formula	space group	system	theory	remark	result
corundum (Al2O3)	-	N(O)–V(Al), charge -3, spin 1/2, about C1 symmetry, nucleus: N with 3 Al at 1.82 to 1.89 Å, part of the defect and with the most spin	HSE	-	¹⁴N Fermi contact hyperfine constant 22.8 MHz; ¹⁴N anisotropic hyperfine constant b (A∥ = a + 2b) 40.0 MHz; ¹⁴N NQCC 6.15 MHz; asymmetry of the EFG tensor 0.14; local spin population from Voronoi analysis 0.872 electrons; s-projected spin magnetization within the atom's PAW sphere 0.019 electrons
Ge–Sr pair (neutral atoms, isolated)	-	lowest electronic state found, relative to the separate atoms	scalar-relativistic Hartree-Fock	not checked against measurements	pair interaction energy at an interatomic distance of 0.7 Å 605.3 eV; pair interaction energy at an interatomic distance of 0.8 Å 362.6 eV; pair interaction energy at an interatomic distance of 0.9 Å 230.6 eV; pair interaction energy at an interatomic distance of 1 Å 152.8 eV; pair interaction energy at an interatomic distance of 1.1 Å 103.4 eV; pair interaction energy at an interatomic distance of 1.2 Å 70.64 eV
aminated monoclinic HfO2(001), with 3.8 bridging NH2 and 3.8 bridging OH per nm²	-	etch step *Hf + *OH + HF(g) + NH3(g) → *Hf-F + H2O(g) + NH3(g) (HF turning OH into H2O, with NH3 as the proton's relay), 1.06 nm² cell	RPBE//r2SCAN+rVV10	not checked against measurements; other bonds change too; the surface is metastable, as it has a lower form	overall reaction energy, separated reactants to separated products -0.50 eV; E(adsorbed products) − E(separated reactants) -0.83 eV; desorption energy (E_des) of both product molecules 0.33 eV
4H-SiC	-	Mn(Si), 4H polytype, charge -1, spin 2, on the quasi-cubic site of Si, about Cs symmetry, nucleus: C with 3 Si at 1.85 to 1.87 Å and 1 Mn at 2.01 Å, 2.01 Å from the atom with the most spin	PBEsol on HSE06 geometries	-	¹³C isotropic hyperfine parameter a_iso -10.2 MHz; ¹³C anisotropic hyperfine parameter b (A∥ = a + 2b) -1.15 MHz; local spin population from Voronoi analysis -0.027 electrons
the aqueous reaction HCl + Ti(OH)3(OSi(OH)3) → Si(OH)4 + TiCl(OH)3	-	undissociated molecules at 1 mol/L in pure water, no explicit solvent	PBE0-D3(BJ)/SMD//B3LYP-D4	checked against only a few measurements	free-energy change ΔG from reactants to products at 25 °C -33.8 kJ mol⁻¹
YWC2	Pnma	r2SCAN structure, axes b < a < c	HSE	-	Sharvin conductance per unit area through the (111) plane 0.358 ×10¹⁵ S/m²
3R-MoS2	-	Zr(Mo)	r2SCAN+rVV10	-	Bader charge of the Zr atom in charge state -1 1.88 e; Bader charge of the Zr atom in charge state -2 1.85 e
amorphous InGaZnO4 quenched at 270 K/ps	-	Ga atom (bonded to 4 O; 2.52 Å from the defect) at an O vacancy (charge +2; the missing O was bonded to 1 Ga and 2 Zn; nearest metals Zn at 2.2 Å, Zn at 2.4 Å, Ga at 2.5 Å, Ga at 2.7 Å and Ga at 2.7 Å)	LAK on r2SCAN geometries	such values missed their lab check; a learned potential made the glass; includes a lasting rearrangement of the glass	⁷¹Ga C_Q 26.4 MHz